Q: What does LDA give for KSnSe2S [P-1] (remark: doubtful: the cell and its end members may not have kept one structure)?
A: The alloy formation enthalpy from the P-1 parent compounds KSnS3 and KSnSe3 is 10.38 meV/atom.